Computed values

intermetallic La$_2$Pt$_4$Zn$_3$Ag (No. 21) | PBEsol | volume: 19 Å³/atom